orthorhombic perovskite ScVO3
functional: harmonic phonons in HSE06 (with PBEsol+U's Born charges)
1D u_rms (V, 298 K, HSE06): 0.057 Å
mean vibration frequency ⟨ω⟩ of vanadium atoms at the HSE06 level: 313 cm^-1

foordite SnNb2O6
functional: HSE06
E_f: -2.43 eV/atom

SrBi2O4 (C2/m)
functional: HSE06
calculated band-gap energy: 3.73 eV

BaTh3As4 (R-3m)
functional: linear response in r2SCAN
λ_e-ph: 0.29

Cd3ZnSe4 (P-43m)
functional: G0W0@r2SCAN (with r2SCAN's spin-orbit coupling added)
calculated min. direct gap (G0W0, incl. SOC): 1.73 eV
calculated ΔE_g (direct minus fundamental, SOC-corrected G0W0): 0.00 eV

Sc3AsTe (P21/m)
functional: r2SCAN+rVV10
D_calc: 4.99 g/cm³
formation energy with respect to competing phases: 64 meV/atom
cohesive energy (E_coh): 4.83 eV/atom
Fermi-level density of states: 0.54 per eV per atom

PtTe (R-3m)
functional: phonons alone in r2SCAN, at 300 K
r2SCAN electron mean free path at 300 K: 9.7 nm

Ca2FeO3Br (P4/nmm)
functional: r²SCAN
atomic volume: 15.8 Å³ per atom

CaLaCrTiO6 (P21)
functional: r2SCAN+U
magnetization M: 0.00 μ_B/atom

Sc3MgIn (Cmcm)
functional: r²SCAN
remark: the magnetic order is undecided
magnetization M: 0.16 μ_B/atom

Cu2AlS3 (Cc)
functional: r²SCAN
magnetization M: 0.00 μ_B/atom

Ag4CuBr5 (R3m)
functional: r²SCAN
atomic volume: 28.5 Å³ per atom

Ti3GeO8 (C222), gap: own
functional: r2SCAN, with independent particles
largest principal value of the long-wavelength refractive index n_∞: 2.35
single-oscillator energy E_0: 6.0 eV

(10-10)-oriented Nb2SnC MAX phase surface
functional: r²SCAN
specific surface energy: 1.65 J m-2

Cu2ZnSiTe2S2 (C2), (001) surface
functional: r²SCAN
specific surface energy: 0.44 J m-2

ZrGe (Cmcm), (111) surface
functional: r²SCAN
specific surface energy: 1.19 J m-2

CaMg2N2 (P-3m1)
functional: r2SCAN+rVV10
magnetization M: 0.00 μ_B/atom

Sr2GaNbO6 (I4/m)
functional: r2SCAN+U
remark: without LO-TO splitting
highest phonon wavenumber at q = 0 (without LO–TO splitting): 834 cm^-1

Zr2Si (I4/mcm)
functional: linear response in r2SCAN
λ_e-ph: 0.23

chalcopyrite MgGeP2
functional: r2SCANh, of the electrons alone, at long wavelengths
refractive index anisotropy (Δn): 0.090
refraction index: 2.814

Li3Ba4H10 (I4/mmm)
functional: r²SCAN
energy width of the hyperbolic regime: 0.32 eV
chroma C*: 6
CIELAB lightness: 41
colour coordinate a*: 6
b* color value (+ yellow, − blue): 2
integrated solar absorptance A_sol of an optically flat surface: 83 %

Ba3Al3NbSi2O14 (P321)
functional: HSE06
magnetization M: 0.00 μ_B/atom

AlZr6N4 (Cmcm)
functional: r2SCAN+rVV10
elastic shear modulus: 115 GPa
modulus of elasticity in tension: 289 GPa

ZrNiIr (P63/mmc)
functional: G0W0@r2SCAN
G0W0 electron lifetime at 2 eV: 9.7 fs
G₀W₀ IMFP for 2 eV electrons: 3.1 nm
G₀W₀ IMFP for 5 eV electrons: 1.1 nm
G0W0 quasiparticle lifetime of holes 2 eV below the Fermi level: 4.5 fs
inelastic mean free path (IMFP) of 2 eV holes from G₀W₀: 0.8 nm

(331)-oriented InGa7As8 surface (F-43m)
functional: r²SCAN
remark: may be polar
specific surface energy: 0.87 J m-2

Sc3TaN4 (R-3m)
functional: Meep, on r2SCAN
wire grid polarizer contrast ratio at 365 nm: 9.5 dB
transmittance of the wire-grid polariser at a wavelength of 365 nm: 75 %

(101)-oriented HfTcB2 surface (Pnma)
functional: r²SCAN
specific surface energy: 2.88 J m-2

Y3InSe6 (R3)
functional: r2SCAN's bands fitted to HSE06's (with spin-orbit coupling)
E_g used (HSE06+SOC): 1.97 eV

Ba4Ag4Si2Te9 (Pbam)
functional: r2SCAN+rVV10
elastic shear modulus: 20 GPa
modulus of elasticity in tension: 51 GPa

In6WO12 (R-3)
functional: r²SCAN
elastic shear modulus: 70 GPa
modulus of elasticity in tension: 184 GPa

YGG (Y3Ga5O12)
functional: r2SCANh
magnetization M: 0.00 μ_B/atom

HfTaN (P-3m1)
functional: r²SCAN
magnetization M: 0.00 μ_B/atom